Relaxed structures from a DFT study of Ti(CH3CH(CH2)O)(CH3CH(CH3)O) adsorbed on Si/Ti-terminated Ti5Si3(0001)

They can include metastable forms and reference structures, such as a clean host or a free molecule. Learned potentials proposed many of the starting structures, and made any amorphous part.

A slab (C6H13O2Si36Ti55, net moment 3.4 μB), relaxed in rev-vdW-DF2 with the first 48 atoms held:
112
Lattice="12.894 0 0 -6.447 11.1665 0 0 0 25" pbc="T T F"
Si 6.447 0.807 6
Si 2.525 1.458 6
Si 10.369 1.458 6
Ti 0 1.858 6
Ti 4.838 2.793 6
Ti 8.056 2.793 6
Si 0 4.529 6
Si 3.922 5.18 6
Si 8.972 5.18 6
Ti 6.447 5.58 6
Ti -1.609 6.515 6
Ti 1.609 6.515 6
Si 6.447 8.251 6
Si -2.525 8.902 6
Si 2.525 8.902 6
Ti 0 9.303 6
Ti -4.838 10.237 6
Ti 4.838 10.237 6
Ti 4.298 0 7.276
Ti 8.596 0 7.276
Ti -2.149 3.722 7.276
Ti 2.149 3.722 7.276
Ti -4.298 7.444 7.276
Ti 4.298 7.444 7.276
Ti 1.609 0.929 8.552
Ti 11.285 0.929 8.552
Ti 6.447 1.864 8.552
Si 3.922 2.264 8.552
Si 8.972 2.264 8.552
Si 0 2.915 8.552
Ti 4.838 4.651 8.552
Ti 8.056 4.651 8.552
Ti 0 5.586 8.552
Si -2.525 5.987 8.552
Si 2.525 5.987 8.552
Si 6.447 6.637 8.552
Ti -1.609 8.373 8.552
Ti 1.609 8.373 8.552
Ti 6.447 9.308 8.552
Si -3.922 9.709 8.552
Si 3.922 9.709 8.552
Si 0 10.36 8.552
Ti 4.298 0 9.829
Ti 8.596 0 9.829
Ti -2.149 3.722 9.829
Ti 2.149 3.722 9.829
Ti -4.298 7.444 9.829
Ti 4.298 7.444 9.829
Ti 4.862 2.813 11.032
Ti 7.999 2.821 11.004
Si 6.438 0.776 11.091
Si 2.567 1.484 11.119
Ti -0.003 1.823 11.08
Si 0.011 4.493 11.089
Si 3.893 5.199 11.113
Si 8.972 5.205 11.125
Ti 6.429 5.553 11.055
Ti -1.577 6.527 11.093
Ti 1.58 6.527 11.088
Si 6.452 8.21 11.114
Si -2.545 8.915 11.086
Si 2.552 8.908 11.082
Ti 0.002 9.274 11.087
Ti 4.87 10.247 11.088
Ti -4.851 10.25 11.068
Si 10.321 1.471 11.189
Ti -2.166 3.775 12.423
Ti 2.148 3.77 12.536
Ti -4.258 7.447 12.543
Ti 4.277 7.456 12.548
Ti -2.124 11.134 12.538
Ti 2.112 11.086 12.519
Ti 1.527 0.892 13.44
Si 8.937 2.231 13.39
Ti 6.417 1.969 13.452
Si 3.871 2.242 13.538
Ti 4.925 4.615 13.495
Ti 0.007 5.579 13.489
Ti -1.595 8.392 13.465
Ti 1.606 8.384 13.476
Ti 6.45 9.367 13.455
Si 0.001 2.938 13.602
Ti 8.011 4.606 13.642
Si 6.459 6.669 13.598
Si -2.459 6.027 13.679
Si 2.516 6.01 13.706
Si -3.946 9.731 13.686
Si 3.952 9.735 13.703
Si -0.004 10.354 13.724
Ti 11.212 0.989 13.754
Ti 10.399 3.577 15.005
C 6.4 3.629 15.159
H 6.226 2.537 15.414
H 5.44 4.085 15.53
O 10.914 1.755 15.628
O 8.711 4.476 15.554
C 7.471 4.103 16.203
H -0.108 1.312 16.384
H 7.1 5.032 16.67
C 11.786 1.594 16.773
H 8.148 2.134 16.786
H -0.586 3.71 16.803
H 4.704 10.719 17.067
C 7.75 3.047 17.26
C -1.007 2.939 17.48
C 11.242 0.481 17.65
H 6.824 2.786 17.794
H 10.897 3.264 17.845
H 10.248 0.747 18.04
H 8.48 3.42 17.995
H -0.334 2.888 18.348
H 11.917 0.298 18.499

A slab (C6H13O2Si36Ti55, net moment 1.3 μB), relaxed in rev-vdW-DF2 with the first 48 atoms held:
112
Lattice="12.894 0 0 -6.447 11.1665 0 0 0 25" pbc="T T F"
Si 6.447 0.807 6
Si 2.525 1.458 6
Si 10.369 1.458 6
Ti 0 1.858 6
Ti 4.838 2.793 6
Ti 8.056 2.793 6
Si 0 4.529 6
Si 3.922 5.18 6
Si 8.972 5.18 6
Ti 6.447 5.58 6
Ti -1.609 6.515 6
Ti 1.609 6.515 6
Si 6.447 8.251 6
Si -2.525 8.902 6
Si 2.525 8.902 6
Ti 0 9.303 6
Ti -4.838 10.237 6
Ti 4.838 10.237 6
Ti 4.298 0 7.276
Ti 8.596 0 7.276
Ti -2.149 3.722 7.276
Ti 2.149 3.722 7.276
Ti -4.298 7.444 7.276
Ti 4.298 7.444 7.276
Ti 1.609 0.929 8.552
Ti 11.285 0.929 8.552
Ti 6.447 1.864 8.552
Si 3.922 2.264 8.552
Si 8.972 2.264 8.552
Si 0 2.915 8.552
Ti 4.838 4.651 8.552
Ti 8.056 4.651 8.552
Ti 0 5.586 8.552
Si -2.525 5.987 8.552
Si 2.525 5.987 8.552
Si 6.447 6.637 8.552
Ti -1.609 8.373 8.552
Ti 1.609 8.373 8.552
Ti 6.447 9.308 8.552
Si -3.922 9.709 8.552
Si 3.922 9.709 8.552
Si 0 10.36 8.552
Ti 4.298 0 9.829
Ti 8.596 0 9.829
Ti -2.149 3.722 9.829
Ti 2.149 3.722 9.829
Ti -4.298 7.444 9.829
Ti 4.298 7.444 9.829
Ti -0.002 1.797 11.042
Ti -0.004 9.272 11.038
Si 6.445 0.761 11.119
Si 2.551 1.463 11.067
Si 10.338 1.454 11.139
Ti 4.861 2.808 11.091
Ti 8.019 2.815 11.073
Si 3.892 5.21 11.106
Si 8.996 5.214 11.101
Ti 6.446 5.558 11.078
Ti -1.577 6.525 11.06
Ti 1.581 6.543 11.059
Si 6.441 8.223 11.088
Si -2.551 8.915 11.105
Si 2.544 8.925 11.122
Ti -4.857 10.243 11.07
Ti 4.862 10.241 11.088
Si 0.018 4.487 11.163
Ti 10.744 3.7 12.407
Ti 4.254 0.013 12.539
Ti 2.218 3.69 12.509
Ti 8.555 7.472 12.527
Ti 8.62 0.006 12.557
Ti 4.299 7.49 12.551
Ti 1.584 0.873 13.424
Ti 6.43 1.884 13.472
Si 0.045 2.89 13.472
Ti 4.844 4.635 13.472
Ti 8.025 4.664 13.477
Ti -1.524 8.305 13.468
Ti 1.513 8.298 13.516
Ti 6.451 9.337 13.459
Si 8.905 2.33 13.62
Si -2.605 5.967 13.556
Si 2.534 5.965 13.6
Si -0.01 10.38 13.554
Si 3.95 2.268 13.732
Ti -0.026 5.611 13.668
Si 6.426 6.616 13.685
Si -3.92 9.696 13.685
Si 3.938 9.741 13.716
Ti 11.241 1.021 13.758
Ti -1.856 3.684 14.988
C -0.118 7.484 15.197
O -0.47 5.039 15.541
H -0.914 8.245 15.451
O 10.965 1.776 15.618
H 0.805 8.013 15.566
C -0.379 6.317 16.219
H 9.126 1.117 16.294
C 10.088 1.462 16.722
H -1.365 6.501 16.685
H 1.679 6.04 16.806
H 9.375 3.522 16.859
H 4.432 10.633 16.935
C 0.701 6.208 17.282
C 9.862 2.755 17.5
C 10.711 0.358 17.557
H 10.816 3.142 17.896
H 0.747 7.134 17.874
H 11.678 0.685 17.97
H 0.491 5.366 17.958
H 9.179 2.602 18.348
H 10.044 0.085 18.388

A slab (C6H13O2Si36Ti55, net moment 3.1 μB), relaxed in rev-vdW-DF2 with the first 48 atoms held:
112
Lattice="12.894 0 0 -6.447 11.1665 0 0 0 25" pbc="T T F"
Si 6.447 0.807 6
Si 2.525 1.458 6
Si 10.369 1.458 6
Ti 0 1.858 6
Ti 4.838 2.793 6
Ti 8.056 2.793 6
Si 0 4.529 6
Si 3.922 5.18 6
Si 8.972 5.18 6
Ti 6.447 5.58 6
Ti -1.609 6.515 6
Ti 1.609 6.515 6
Si 6.447 8.251 6
Si -2.525 8.902 6
Si 2.525 8.902 6
Ti 0 9.303 6
Ti -4.838 10.237 6
Ti 4.838 10.237 6
Ti 4.298 0 7.276
Ti 8.596 0 7.276
Ti -2.149 3.722 7.276
Ti 2.149 3.722 7.276
Ti -4.298 7.444 7.276
Ti 4.298 7.444 7.276
Ti 1.609 0.929 8.552
Ti 11.285 0.929 8.552
Ti 6.447 1.864 8.552
Si 3.922 2.264 8.552
Si 8.972 2.264 8.552
Si 0 2.915 8.552
Ti 4.838 4.651 8.552
Ti 8.056 4.651 8.552
Ti 0 5.586 8.552
Si -2.525 5.987 8.552
Si 2.525 5.987 8.552
Si 6.447 6.637 8.552
Ti -1.609 8.373 8.552
Ti 1.609 8.373 8.552
Ti 6.447 9.308 8.552
Si -3.922 9.709 8.552
Si 3.922 9.709 8.552
Si 0 10.36 8.552
Ti 4.298 0 9.829
Ti 8.596 0 9.829
Ti -2.149 3.722 9.829
Ti 2.149 3.722 9.829
Ti -4.298 7.444 9.829
Ti 4.298 7.444 9.829
Ti 6.443 5.55 11.038
Ti -0.002 9.242 11.043
Si 2.552 1.493 11.103
Si 10.341 1.486 11.104
Ti 0 1.836 11.08
Ti 4.873 2.802 11.057
Ti 8.029 2.82 11.062
Si -0.006 4.501 11.086
Si 3.897 5.192 11.104
Si 8.992 5.203 11.121
Ti -1.585 6.519 11.087
Ti 1.591 6.521 11.072
Si 6.445 8.206 11.117
Si -2.556 8.899 11.138
Si 2.551 8.909 11.068
Ti -4.876 10.26 11.073
Ti 4.861 10.252 11.091
Si 6.466 0.764 11.16
Ti -2.147 11.143 12.408
Ti 2.106 3.753 12.527
Ti 4.255 7.454 12.54
Ti 2.216 11.139 12.512
Ti -2.148 3.766 12.552
Ti -4.276 7.45 12.557
Ti 1.59 8.319 13.426
Ti 1.583 0.944 13.479
Ti 11.288 0.913 13.472
Si 3.842 2.246 13.543
Ti 4.924 4.579 13.469
Ti 7.962 4.581 13.514
Ti 0.005 5.612 13.458
Ti 6.43 9.325 13.47
Si 0.046 10.331 13.477
Si 8.981 2.245 13.612
Si 6.435 6.656 13.558
Si -3.99 9.775 13.619
Ti 6.423 1.889 13.658
Si -0.021 2.892 13.687
Si -2.507 6.02 13.713
Si 2.526 5.974 13.691
Si 3.95 9.712 13.728
Ti -1.655 8.466 13.756
Ti -1.864 11.133 14.991
C 6.357 3.756 15.19
H 5.503 4.456 15.445
O 5.949 1.322 15.539
H 7.238 4.347 15.564
O -1.935 9.221 15.617
C 6.214 2.575 16.216
H -3.765 8.52 16.272
H 7.191 2.435 16.709
H 4.154 2.96 16.748
C -2.811 8.873 16.712
H -1.988 6.886 16.89
H -3.549 10.919 16.887
C 5.128 2.828 17.249
C -2.174 7.763 17.528
C -3.062 10.144 17.516
H 5.351 3.741 17.821
H -2.117 10.533 17.93
H 5.06 1.985 17.953
H -1.215 8.097 17.952
H -2.84 7.463 18.35
H -3.752 9.961 18.353

A slab (C6H13O2Si36Ti55, net moment 1.3 μB), relaxed in rev-vdW-DF2 with the first 48 atoms held:
112
Lattice="12.894 0 0 -6.447 11.1665 0 0 0 25" pbc="T T F"
Si 6.447 0.807 6
Si 2.525 1.458 6
Si 10.369 1.458 6
Ti 0 1.858 6
Ti 4.838 2.793 6
Ti 8.056 2.793 6
Si 0 4.529 6
Si 3.922 5.18 6
Si 8.972 5.18 6
Ti 6.447 5.58 6
Ti -1.609 6.515 6
Ti 1.609 6.515 6
Si 6.447 8.251 6
Si -2.525 8.902 6
Si 2.525 8.902 6
Ti 0 9.303 6
Ti -4.838 10.237 6
Ti 4.838 10.237 6
Ti 4.298 0 7.276
Ti 8.596 0 7.276
Ti -2.149 3.722 7.276
Ti 2.149 3.722 7.276
Ti -4.298 7.444 7.276
Ti 4.298 7.444 7.276
Ti 1.609 0.929 8.552
Ti 11.285 0.929 8.552
Ti 6.447 1.864 8.552
Si 3.922 2.264 8.552
Si 8.972 2.264 8.552
Si 0 2.915 8.552
Ti 4.838 4.651 8.552
Ti 8.056 4.651 8.552
Ti 0 5.586 8.552
Si -2.525 5.987 8.552
Si 2.525 5.987 8.552
Si 6.447 6.637 8.552
Ti -1.609 8.373 8.552
Ti 1.609 8.373 8.552
Ti 6.447 9.308 8.552
Si -3.922 9.709 8.552
Si 3.922 9.709 8.552
Si 0 10.36 8.552
Ti 4.298 0 9.829
Ti 8.596 0 9.829
Ti -2.149 3.722 9.829
Ti 2.149 3.722 9.829
Ti -4.298 7.444 9.829
Ti 4.298 7.444 9.829
Ti -0.003 1.801 11.038
Ti 0.002 9.271 11.034
Si 6.449 0.76 11.121
Si 2.551 1.453 11.131
Si 10.34 1.465 11.069
Ti 4.874 2.815 11.081
Ti 8.033 2.807 11.086
Si 3.894 5.213 11.107
Si 8.999 5.209 11.103
Ti 6.446 5.556 11.079
Ti -1.58 6.541 11.061
Ti 1.577 6.523 11.055
Si 6.451 8.221 11.087
Si -2.547 8.925 11.124
Si 2.548 8.914 11.1
Ti -4.867 10.24 11.087
Ti 4.854 10.242 11.071
Si -0.015 4.487 11.162
Ti 2.153 3.687 12.425
Ti 8.641 0.005 12.539
Ti 10.678 3.7 12.509
Ti -4.303 7.485 12.549
Ti 4.336 7.475 12.528
Ti 4.272 0.017 12.554
Ti 11.311 0.868 13.419
Ti 6.467 1.887 13.473
Si -0.057 2.888 13.475
Ti 8.043 4.631 13.467
Ti 4.862 4.666 13.486
Si 2.596 5.969 13.54
Ti -1.523 8.305 13.516
Ti 1.521 8.307 13.464
Ti 6.445 9.345 13.454
Si 0.007 10.381 13.547
Si -2.539 5.969 13.604
Ti 1.666 1.012 13.727
Si 3.998 2.328 13.655
Si 8.949 2.265 13.72
Ti 0.015 5.626 13.652
Si 6.465 6.616 13.684
Si -3.933 9.737 13.71
Si 3.924 9.697 13.696
Ti 1.842 3.689 15.002
C 0.114 7.491 15.191
H 0.913 8.25 15.443
O 0.468 5.046 15.529
O 1.96 1.794 15.61
H -0.807 8.023 15.56
C 0.372 6.326 16.211
H 0.538 0.509 16.384
H 1.355 6.508 16.682
C 1.332 1.184 16.767
H -1.688 6.037 16.786
H -3.62 10.793 16.822
H -0.075 2.818 17.053
C -0.713 6.211 17.268
C 2.383 0.369 17.5
C 0.69 2.266 17.622
H 3.184 1.026 17.872
H -0.768 7.14 17.855
H 1.457 2.976 17.982
H -0.503 5.375 17.95
H -4.516 11.008 18.354
H 0.204 1.825 18.505

A slab (C6H13O2Si36Ti55, net moment 3.4 μB), relaxed in rev-vdW-DF2 with the first 48 atoms held:
112
Lattice="12.894 0 0 -6.447 11.1665 0 0 0 25" pbc="T T F"
Si 6.447 0.807 6
Si 2.525 1.458 6
Si 10.369 1.458 6
Ti 0 1.858 6
Ti 4.838 2.793 6
Ti 8.056 2.793 6
Si 0 4.529 6
Si 3.922 5.18 6
Si 8.972 5.18 6
Ti 6.447 5.58 6
Ti -1.609 6.515 6
Ti 1.609 6.515 6
Si 6.447 8.251 6
Si -2.525 8.902 6
Si 2.525 8.902 6
Ti 0 9.303 6
Ti -4.838 10.237 6
Ti 4.838 10.237 6
Ti 4.298 0 7.276
Ti 8.596 0 7.276
Ti -2.149 3.722 7.276
Ti 2.149 3.722 7.276
Ti -4.298 7.444 7.276
Ti 4.298 7.444 7.276
Ti 1.609 0.929 8.552
Ti 11.285 0.929 8.552
Ti 6.447 1.864 8.552
Si 3.922 2.264 8.552
Si 8.972 2.264 8.552
Si 0 2.915 8.552
Ti 4.838 4.651 8.552
Ti 8.056 4.651 8.552
Ti 0 5.586 8.552
Si -2.525 5.987 8.552
Si 2.525 5.987 8.552
Si 6.447 6.637 8.552
Ti -1.609 8.373 8.552
Ti 1.609 8.373 8.552
Ti 6.447 9.308 8.552
Si -3.922 9.709 8.552
Si 3.922 9.709 8.552
Si 0 10.36 8.552
Ti 4.298 0 9.829
Ti 8.596 0 9.829
Ti -2.149 3.722 9.829
Ti 2.149 3.722 9.829
Ti -4.298 7.444 9.829
Ti 4.298 7.444 9.829
Ti 8.004 2.825 11.043
Ti -4.862 10.256 11.037
Si 6.439 0.781 11.067
Si 2.548 1.473 11.104
Ti -0.009 1.825 11.06
Ti 4.851 2.807 11.071
Si 0.018 4.49 11.1
Si 3.899 5.2 11.088
Si 8.983 5.207 11.137
Ti 6.437 5.558 11.088
Ti -1.571 6.537 11.075
Ti 1.589 6.528 11.078
Si 6.457 8.223 11.121
Si -2.564 8.927 11.119
Si 2.565 8.913 11.105
Ti 0.001 9.274 11.091
Ti 4.876 10.248 11.06
Si 10.323 1.464 11.163
Ti 10.726 3.735 12.408
Ti 4.329 0.033 12.539
Ti 2.193 3.741 12.527
Ti 2.088 11.122 12.509
Ti 4.338 7.423 12.551
Ti 8.59 7.42 12.557
Ti 6.411 1.911 13.424
Ti 1.506 0.888 13.468
Si 8.927 2.238 13.472
Ti 4.859 4.634 13.459
Ti 0.027 5.603 13.476
Ti -1.585 8.379 13.472
Ti 1.592 8.376 13.471
Ti 6.43 9.429 13.515
Si 0.023 2.993 13.556
Si -2.433 6.012 13.623
Si -3.9 9.707 13.554
Si 3.899 9.712 13.603
Ti 11.318 0.938 13.667
Si 3.912 2.27 13.689
Si 2.517 6.015 13.682
Si 6.468 6.607 13.717
Si -0.011 10.334 13.729
Ti 8.159 4.644 13.758
Ti 10.564 3.485 14.989
C 0.092 0.081 15.197
H 1.148 0.393 15.45
O 11.046 1.609 15.541
O 8.948 4.504 15.619
H 6.537 10.184 15.566
C 12.104 0.888 16.22
H -3.6 6.426 16.297
H -0.139 1.648 16.689
C 9.112 5.42 16.724
H 4.387 10.409 16.799
H -1.641 5.013 16.864
H 6.988 5.73 16.934
C 11.466 0.005 17.279
C -2.55 4.971 17.504
C 7.843 5.431 17.557
H 10.205 3.949 17.897
H 5.797 10.668 17.872
H 10.84 0.606 17.954
H 7.644 4.43 17.97
H -2.344 5.638 18.354
H 7.938 6.145 18.388
